DFT results

amorphous InGaZnO4, O atom (of a hydroxyl; neighbours Ga at 1.90 Å (which has 4 O), In at 2.32 Å (6 O); H at 0.982 Å; 0.98 Å from the defect) at interstitial H (charge -1; as a hydroxyl; nearest metals Ga at 2.4 Å, Zn at 2.6 Å, In at 2.8 Å, Ga at 3.1 Å and Zn at 3.3 Å) by HSE06 on r2SCAN geometries (remark: such values missed their lab check; a learned potential made the glass; metals trap two of the electrons, and in HSE06 such forms are almost never as stable as charge +1; includes a lasting rearrangement of the glass) -> ¹⁷O quadrupolar coupling constant C_Q 7.46 MHz, quadrupole asymmetry parameter η 0.61